DFT results

Si-I, O interstitial by DFT (r2SCAN) (remark: may be far off, from a poor partition) → Bader charge of the O atom in charge state 0 -1.70 e
Mo((CH3)3CN)2(NH3) adsorbed on Mo/N-terminated β-Mo2N(001) by optB88-vdW//rev-vdW-DF2 (remark: the same calculation in rev-vdW-DF2 missed its lab check; the program warned about an electronic state) → formation energy relative to Mo(s), CH4(g), NH3(g) and H2(g) 2.35 eV
Nb(110) with 3.3 F per nm² on its terrace, etch step *NbF2 + *F → NbF3(g) (the Nb is an adatom, and takes F from the terrace), 1.23 nm² cell by RPBE//r2SCAN+rVV10 (remark: not checked against measurements) → reaction barrier 0.63 eV, reverse barrier from the adsorbed products 0.16 eV
uncovered (0001) face of ruthenium, reacted ClF3 (split into Cl (on Ru) and 3 × F (on Ru)), coverage = 0.99/nm2 by r2SCAN on r2SCAN+rVV10 geometries (remark: other products may be lower) → work function after adsorption 5.39 eV